Computed values

protonolysis reaction Ta(CH3)3Cl2(g) + CH3CH2OH(g) → Ta(CH3CH2O)(CH3)3Cl(g) + HCl(g); PW6B95-D3(BJ)//ωB97X-D3(BJ) (remark: the same calculation in ωB97M-V missed its lab check on transition metals' reaction enthalpies); reaction enthalpy at 298 K: -15.4 kJ/mol
gas-phase protolysis Sc(Me-amd)Cp2 + CH3OH → Sc(CH3O)Cp2 + HMe-amd, HMe-amd: N,N'-dimethylacetamidine, Me-amd: N,N'-dimethylacetamidinate; PBE0-D3(BJ)//ωB97X-D3(BJ) (remark: the same calculation in ωB97M-V missed its lab check on transition metals' reaction enthalpies); reaction enthalpy at 298 K: 35.2 kJ/mol
bimolecular gas-phase insertion step SiH2 + W(CH3)6 → W(SiH2CH3)(CH3)5; r2SCAN-D4//ωB97X-D3(BJ) (remark: the same calculation in ωB97M-V missed its lab check on transition metals' reaction enthalpies); reaction enthalpy at 298 K: -296.1 kJ/mol
bimolecular gas-phase exchange IrCl(CO)3 + SiH2Cl2 → IrH(CO)3 + SiHCl3; PW6B95-D3(BJ)//ωB97X-D3(BJ) (remark: not checked against measurements); reaction enthalpy at 298 K: -23.7 kJ/mol